Calculated properties

Compound, Symmetry, System, Method, Result
HfZrN2(110) slab, "P4/mmm, tetragonal", 6.9 Å thin film, DFT-PBE, average nearest-neighbor distance 2.217 Å; distance between the top and bottom atomic planes of the slab 4.781 Å; closest atom–atom distance 2.140 Å
Bi5SbTe2Se7, -, 2D slab, DFT-r2SCAN, average nearest-neighbor distance 2.898 Å; geometric thickness (center to center of the outermost atoms) 7.241 Å; unit cell dimension a 4.192 Å; b lattice parameter 21.80 Å; avg. distance from Te to its 3 NNs 3.191 Å; avg. distance from Se to its 3 NNs 2.891 Å
D019 Ti3Ga, P63/mmc, "(0001) surface, 6.9 Å film", DFT-r2SCAN, average nearest-neighbor distance 2.768 Å; distance between the top and bottom atomic planes of the slab 4.668 Å; closest atom–atom distance 2.741 Å
CuSe2 (copper diselenide), "Pnnm, orthorhombic", "(010)-oriented surface, 12.5 Å thin film", DFT-PBE, average nearest-neighbor distance 2.442 Å; distance between the top and bottom atomic planes of the slab 11.18 Å; closest atom–atom distance 2.402 Å
Ba2SrSi6(11-20) slab, "P-3m1, trigonal", 4.0 Å thin film, DFT-PBEsol, average nearest-neighbor distance 2.677 Å; distance between the top and bottom atomic planes of the slab 2.387 Å; closest atom–atom distance 2.281 Å
ZrTiN2(10-10) slab, "R-3m, rhombohedral", 5.3 Å thin film, DFT (LDA), average nearest-neighbor distance 1.973 Å; distance between the top and bottom atomic planes of the slab 4.177 Å; closest atom–atom distance 1.898 Å
InAl2PAs2(100) slab, "Imm2, orthorhombic", 4.1 Å thin film, DFT-PBE, average nearest-neighbor distance 2.406 Å; distance between the top and bottom atomic planes of the slab 3.310 Å; closest atom–atom distance 2.310 Å
AgAl(001) slab, "I41/amd, tetragonal", 10.5 Å thin film, DFT-PBE, average nearest-neighbor distance 2.858 Å; distance between the top and bottom atomic planes of the slab 8.402 Å; closest atom–atom distance 2.857 Å
W3Mo, R-3m, "(0001) surface, 4.6 Å film", DFT-PBE, average nearest-neighbor distance 2.494 Å; distance between the top and bottom atomic planes of the slab 3.237 Å; closest atom–atom distance 2.433 Å
MnFe2Co(110) slab, "P4mm, tetragonal", 5.9 Å thin film, DFT-PBEsol, average nearest-neighbor distance 2.366 Å; distance between the top and bottom atomic planes of the slab 4.143 Å; closest atom–atom distance 2.323 Å
In2GaAl2As5(11-20) slab, "R3m, rhombohedral", 4.1 Å thin film, DFT-PBEsol, average nearest-neighbor distance 2.460 Å; distance between the top and bottom atomic planes of the slab 2.886 Å; closest atom–atom distance 2.398 Å
Zr3TiSe8, "Pmm2, orthorhombic", "2D slab, 1-layer-thick film", r²SCAN+D3(BJ), average nearest-neighbor distance 2.560 Å; geometric thickness (center to center of the outermost atoms) 6.138 Å; unit cell dimension a 3.739 Å; b lattice parameter 10.50 Å
GeSiO4(010) slab, "Pc, monoclinic", 7.1 Å thin film, DFT-PBE, average nearest-neighbor distance 1.635 Å; distance between the top and bottom atomic planes of the slab 6.510 Å; closest atom–atom distance 1.626 Å
TaVO5(100) slab, "Pmn21, orthorhombic", 9.4 Å thin film, DFT-PBE, average nearest-neighbor distance 1.761 Å; distance between the top and bottom atomic planes of the slab 8.407 Å; closest atom–atom distance 1.594 Å
α-anhydrous magnesium chloride, "R-3m, rhombohedral", "2D slab, 1-layer-thick film", PBE+D3(BJ), average nearest-neighbor distance 2.505 Å; geometric thickness (center to center of the outermost atoms) 2.766 Å; unit cell dimension a 3.617 Å
CoNi3Si4, P21/m, "(100) surface, 7.7 Å film", DFT-PBE, average nearest-neighbor distance 2.293 Å; distance between the top and bottom atomic planes of the slab 6.744 Å; closest atom–atom distance 2.279 Å
BiSb3Te6, "Cm, monoclinic", "2D slab, 2 layers thick", PBE+D3(BJ), average nearest-neighbor distance 3.026 Å; geometric thickness (center to center of the outermost atoms) 17.52 Å; average layer spacing d_avg 10.07 Å
PtPdSi2(100) slab, "Pmn21, orthorhombic", 7.1 Å thin film, DFT-PBE, average nearest-neighbor distance 2.400 Å; distance between the top and bottom atomic planes of the slab 5.268 Å; closest atom–atom distance 2.365 Å
HfZr2S6(11-20) slab, "P-3m1, trigonal", 7.0 Å thin film, DFT-r2SCAN, average nearest-neighbor distance 2.465 Å; distance between the top and bottom atomic planes of the slab 6.669 Å; closest atom–atom distance 2.422 Å
Cd2SSe(010) slab, "Pmc21, orthorhombic", 21.9 Å thin film, DFT-PBEsol, average nearest-neighbor distance 2.547 Å; distance between the top and bottom atomic planes of the slab 19.97 Å; closest atom–atom distance 2.509 Å
Ga2NAs(11-20) slab, "R3m, rhombohedral", 3.6 Å thin film, DFT-PBE, average nearest-neighbor distance 2.012 Å; distance between the top and bottom atomic planes of the slab 2.868 Å; closest atom–atom distance 1.872 Å
Ge4Te3S, -, sheet, DFT-PBE, average nearest-neighbor distance 2.590 Å; geometric thickness (center to center of the outermost atoms) 3.090 Å; unit cell dimension a 8.358 Å; b lattice parameter 8.730 Å; avg. distance from S to its 3 NNs 2.453 Å; avg. distance from Te to its 3 NNs 2.861 Å
Ge5SSe2Te2, R3m, "(11-20) surface, 4.0 Å film", DFT-PBEsol, average nearest-neighbor distance 2.570 Å; distance between the top and bottom atomic planes of the slab 2.444 Å; closest atom–atom distance 2.408 Å
L21 VCo2Sn(110) slab, -, 8.4 Å thin film, DFT-PBEsol, average nearest-neighbor distance 2.385 Å; distance between the top and bottom atomic planes of the slab 6.994 Å; closest atom–atom distance 2.291 Å
WMoSe4, "Pmmn, orthorhombic", "2D slab, 3 layers thick", PBE+D3(BJ), average nearest-neighbor distance 2.532 Å; geometric thickness (center to center of the outermost atoms) 16.16 Å; average layer spacing d_avg 6.398 Å
InSc2N3(10-10) slab, "P-3m1, trigonal", 11.2 Å thin film, DFT-PBE, average nearest-neighbor distance 2.136 Å; distance between the top and bottom atomic planes of the slab 10.16 Å; closest atom–atom distance 1.999 Å
InGaS2, P-3m1, "sheet, 2 layers", PBE+D3(BJ), average nearest-neighbor distance 2.443 Å; geometric thickness (center to center of the outermost atoms) 12.86 Å; average layer spacing d_avg 8.033 Å
YLuO3, P3m1, "(11-20) surface, 5.4 Å film", DFT-PBEsol, average nearest-neighbor distance 2.104 Å; distance between the top and bottom atomic planes of the slab 4.130 Å; closest atom–atom distance 2.013 Å
MoSi(001) slab, "P213, cubic", 9.8 Å thin film, DFT-PBE, average nearest-neighbor distance 2.501 Å; distance between the top and bottom atomic planes of the slab 8.039 Å; closest atom–atom distance 2.446 Å
CdTeMoO6, "P-421m, tetragonal", "2D slab, 1-layer-thick film", r²SCAN+D3(BJ), average nearest-neighbor distance 1.863 Å; geometric thickness (center to center of the outermost atoms) 7.808 Å; unit cell dimension a 5.259 Å
PbF2 (lead difluoride), "Fm-3m, cubic", "(111)-oriented surface, 17.0 Å thin film", DFT-PBEsol, average nearest-neighbor distance 2.490 Å; distance between the top and bottom atomic planes of the slab 14.94 Å; closest atom–atom distance 2.446 Å
GaP (gallium monophosphide), "R-3m, rhombohedral", "(0001)-oriented surface, 18.9 Å thin film", DFT (LDA), average nearest-neighbor distance 2.292 Å; distance between the top and bottom atomic planes of the slab 16.56 Å; closest atom–atom distance 2.211 Å